| compound | system | theory | remark | energy relative to AcBbA BcCaB stacking [meV per unit cell] | interlayer spacing between the facing atomic planes [Å] |
|---|---|---|---|---|---|
| bilayer of α-In2Se3 (fourfold side down) on α-In2Se3 (fourfold side up) midway between AcBbA BcCaB and AcBbA CaAbC stacking | -2% equibiaxial strain, bottom-up stacking notation, uppercase anions | rev-vdW-DF2 | not checked against measurements; a layer's own planes slip at some shifts, so it may keep its form only by symmetry; sensitive to the choice of valence shells | 17.91 | 3.189 |